amorphous In-Ga-Zn-O (In:Ga:Zn = 2:3:1), Ga atom (bonded to 5 O; 3.62 Å from the defect) at an O vacancy holding one H (charge -1; as H on metal; the missing O was bonded to 1 In, 1 Ga and 1 Zn; nearest metals In at 1.8 Å, Zn at 2.1 Å, Ga at 2.3 Å, In at 3.2 Å and In at 3.3 Å)
functional: DFT (r2SCAN)
remark: not checked against measurements; a learned potential made the glass; it may ionize in a larger cell; metals trap two of the electrons, and in HSE06 such forms are almost never as stable as charge +1; includes a lasting rearrangement of the glass; without the cell's charged background, about 0.2 eV higher per unit of positive charge; with the core hole its sign may differ
Ga 1s XPS binding energy shift (initial-state approximation) referenced to the mean of all Ga sites in the defect-free film: -0.29 eV
Ga 1s binding energy shift in the initial-state approximation, relative to the same atom without the defect: -0.01 eV

amorphous InGaO_x (In/Ga = 1/5), Ga atom (with a share of the trapped electrons; neighbours O at 1.91, 1.94 and 1.95 Å; nearest metal Ga at 2.43 Å; 1.55 Å from the defect) at an O vacancy with one H 2.9 Å away (charge -1; as H on metal; the missing O was bonded to 4 Ga; the metals nearest to the vacant site are Ga at 1.4 Å, Ga at 1.5 Å, Ga at 2.4 Å, Ga at 3.5 Å and Ga at 3.8 Å)
functional: DFT (r2SCAN)
remark: not checked against measurements; a learned potential made the glass; metals trap two of the electrons, and in HSE06 such forms are almost never as stable as charge +1; without the cell's charged background, about 0.2 eV higher per unit of positive charge; with the core hole its sign may differ
Ga 1s XPS binding energy shift (initial-state approximation) referenced to the mean of all Ga sites in the defect-free film: 0.08 eV
Ga 1s binding energy shift in the initial-state approximation, relative to the same atom without the defect: -0.21 eV

amorphous Ga$_{2}$O$_{3}$ (a-Ga$_{2}$O$_{3}$), Ga atom (with a share of the trapped electrons; neighbours O at 1.86, 1.97 and 1.97 Å; nearest metal Ga at 2.62 Å; 1.56 Å from the defect) at an O vacancy (charge 0; the missing O was bonded to 3 Ga; nearest metals Ga at 1.6 Å, Ga at 1.7 Å, Ga at 1.8 Å, Ga at 3.2 Å and Ga at 3.4 Å)
functional: DFT (r2SCAN)
remark: not checked against measurements; a learned potential made the glass; with the core hole its sign may differ
Ga 1s XPS binding energy shift (initial-state approximation) referenced to the mean of all Ga sites in the defect-free film: -0.01 eV
Ga 1s binding energy shift in the initial-state approximation, relative to the same atom without the defect: 0.15 eV

amorphous GaZnO_x (Ga/Zn = 2/1), Ga atom (neighbours O at 1.85, 1.88 and 1.92 Å; H at 1.59 Å; nearest metal Ga at 3.16 Å; 1.59 Å from the defect) at an O vacancy holding one H (charge +1; as H on metal; the missing O was bonded to 2 Ga and 1 Zn; nearest metals Ga at 1.6 Å, Zn at 2.4 Å, Ga at 2.4 Å, Ga at 3.1 Å and Ga at 3.1 Å)
functional: DFT (r2SCAN)
remark: not checked against measurements; a learned potential made the glass; without the cell's charged background, about 0.2 eV higher per unit of positive charge; with the core hole its sign may differ
Ga 1s XPS binding energy shift (initial-state approximation) referenced to the mean of all Ga sites in the defect-free film: 0.74 eV
Ga 1s binding energy shift in the initial-state approximation, relative to the same atom without the defect: 0.61 eV